indium gallium oxide (amorphous, 3 In per 1 Ga), O atom (bonded to 4 In; 3.61 Å from the defect) at an O vacancy (charge 0; the missing O was bonded to 3 In and 1 Ga; nearest metals In at 1.7 Å, In at 2.0 Å, Ga at 2.4 Å, In at 2.7 Å and In at 3.6 Å) / LAK on r2SCAN geometries (remark: such values missed their lab check; a learned potential made the glass) / nuclear quadrupole coupling constant C_Q of ¹⁷O: 1.04 MHz
a-InGaZnO (In:Ga:Zn = 2:1:3), O atom (bonded to 1 In, 1 Ga and 2 Zn; 2.35 Å from the defect) at an O vacancy holding one H (charge -1; as H on metal; the missing O was bonded to 3 In and 1 Zn; nearest metals In at 2.0 Å, In at 2.1 Å, Zn at 2.4 Å, Zn at 3.2 Å and Zn at 3.2 Å) / LAK on r2SCAN geometries (remark: such values missed their lab check; a learned potential made the glass; it may ionize in a larger cell; metals trap two of the electrons, and in HSE06 such forms are almost never as stable as charge +1; includes a lasting rearrangement of the glass) / nuclear quadrupole coupling constant C_Q of ¹⁷O: -1.76 MHz
amorphous InGaZnO$_{4}$, O atom (bonded to 1 In, 2 Ga and 1 Zn; 2.48 Å from the defect) at an O vacancy holding one H (charge -1; as H on metal; the missing O was bonded to 1 In, 1 Ga and 1 Zn; nearest metals Ga at 1.7 Å, Zn at 1.7 Å, In at 2.4 Å, Ga at 2.6 Å and In at 2.9 Å) / LAK on r2SCAN geometries (remark: such values missed their lab check; a learned potential made the glass; it may ionize in a larger cell; metals trap two of the electrons, and in HSE06 such forms are almost never as stable as charge +1) / nuclear quadrupole coupling constant C_Q of ¹⁷O: -2.02 MHz
a-InGaZnO (In:Ga:Zn = 2:1:2), O atom (bonded to 3 In and 1 Zn at 2.06 to 2.19 Å), pristine, quenched model 5 / HSE06 on r2SCAN geometries (remark: such values missed their lab check; a learned potential made the glass) / nuclear quadrupole coupling constant C_Q of ¹⁷O: -2.82 MHz